Simulation summary

| crystal | system | theory | remark | infrared intensity I⊥ (per cell, field perpendicular to the surface plane) [km/mol] |
|---|---|---|---|---|
| amorphous SiO2 with 4.1 OH per nm² | band of the antisymmetric deformation of CH3 bonded to O (4 modes per cell) at the reacting site after the step O-H* + Si(nPr)(OMe)3 → O-Si(nPr)(OMe)2* + MeOH, 1.5 nm² cell | r²SCAN+rVV10 | not checked against measurements; one small patch, and a learned potential made the glass; the product may have lower forms | 5.3 |
| otherwise H-covered Si(001)-2×1 | band of the umbrella of GeH3 bonded to Ge (mixed with the umbrella of GeH3 bonded to Si; one mode per cell) at the reacting site after the step Ge2H6(g) → GeH3* + GeH3* (at neighbouring atoms of two dimers in one row (bare Si and bare Ge)), 2.4 nm² cell | rev-vdW-DF2 | not checked against measurements; the product may have lower forms | 3.7 |
| β-Si3N4(0001) with 6.0 NH2/nm² and 6.0 NH/nm² | band of the antisymmetric Si-N stretch of NH bonded to two Si (one mode per cell) at the reacting site after the step N-H* + Si(nPr)Cl3 → N-Si(nPr)Cl2* + HCl, cell area 1.5 nm² | rev-vdW-DF2 | not checked against measurements; the product may have lower forms | 94 |
| hydroxylated (0001) surface of α-Al2O3 at a bridging OH coverage of 15.3 nm⁻² | band of the O-C stretch of CH3 bonded to O (the lower in wavenumber of 2 such; 2 modes per cell) at the reacting site after the step O-H* + Hf(OMe)4 → O-Hf(OMe)3* + MeOH, cell area 1.4 nm² | DFT-PBEsol | not checked against measurements; the product may have lower forms | 38 |
| hydroxyl-covered monoclinic HfO2(001) with 7.6 bridged OH groups per nm² | band of the Si-O stretch of O bonded to two Hf and Si (mixed with the skeletal bend at Si bonded to three C and O; one mode per cell) at the reacting site after the step O-H* + SiMe3(NMe2) → O-SiMe3* + HNMe2, cell area 1.1 nm² | DFT-PBEsol | not checked against measurements; the product may have lower forms | 190 |